r2SCAN+U gives the (001) surface of CaMoO3 (space group P21/c) (ending in 2 O over Ca) a surface energy σ of 1.43 J/m².

r2SCAN predicts that the (001) surface plane of LaY(AsO₄)₂ (space group I-4, tetragonal) (terminated by 2 O, with YAs beneath, from the bulk band edges) has a conduction band minimum below the vacuum level of 3.00 eV.